Task: estimate the r²SCAN+rVV10 result for the reaction HfCp(NMe2)3 → Hf(C5H5)(NMe2)2* + NMe2* (HfCp(NMe2)3 = (cyclopentadienyl)tris(dimethylamido)hafnium) at a full inhibitor layer of methanethiol (bound by MeSH → CH3S* + ½ H2; 6.1 per nm²), less one molecule per cell, on bare Cu(111) slab (1.48 nm² surface unit cell) (remark: an unconfirmed saddle; the inhibitors move aside, over an unknown barrier).
Answer: qB(reacting Hf, TS) from Bader charge analysis 2.28 e and qB(reacting N, TS) from Bader charge analysis -1.14 e

Q: What does r²SCAN+rVV10 give for an isolated slab with 6 metal-atom layers built from bulk ferroelectric Pca21 HfO2 in the (101) orientation (polar axis: c, supercell: 1×2, negative-to-positive face transfer: 1 O²⁻ per 73 Å²) (remark: not checked against measurements)?
A: The average nearest-neighbour bond length in cation plane 1 starting from the polarisation's positive face is 2.042 Å, the average nearest-neighbour bond length in cation plane 2 starting from the polarisation's positive face is 2.121 Å, the average nearest-neighbour bond length in cation plane 3 starting from the polarisation's positive face is 2.142 Å, the average nearest-neighbour bond length in cation plane 4 starting from the polarisation's positive face is 2.132 Å, the average nearest-neighbour bond length in cation plane 5 starting from the polarisation's positive face is 2.118 Å and the average nearest-neighbour bond length in cation plane 6 starting from the polarisation's positive face is 2.060 Å.

Task: estimate the RPBE//rev-vdW-DF2 result for the reaction Rh(CH2CHCHCH2)(Cp)* + H* → Rh(CH2CHCHCH2)* + CpH* on Rh(211) (remark: the path may rise further; only an estimate, as no saddle converged).
Answer: Ea relative to separately adsorbed reactants 1.76 eV

Task: estimate the DD-r²SCAN result for N on O's site next to a vacancy of Y in cubic Y2O3 [Ia-3] (in its lowest form at each charge) (remark: not checked against measurements).
Answer: minimum eigenvalue of the elastic dipole tensor P(q = +2), electron chemical potential at the VBM (positive for a defect that expands the host) -0.8 eV, intermediate principal double-force moment of the defect (elastic dipole, positive = expansive), charge +2, Fermi level at the top of the valence band 3.4 eV and largest eigenvalue of the defect force-dipole tensor at charge +2, with the Fermi level at the valence band edge (positive when the defect expands the lattice) 6.0 eV